Calculated properties

1. diamond cubic Si [Fd-3m], S on Si's site next to S on Si's site, in its lowest form at each charge: DD-r2SCAN transition level above valence band (+2/+1) 0.69 eV, pressure coefficient of the transition level's height above the valence band (+2/+1) -8 meV/GPa, pressure coefficient of the transition level's depth below the conduction band (+2/+1) -9 meV/GPa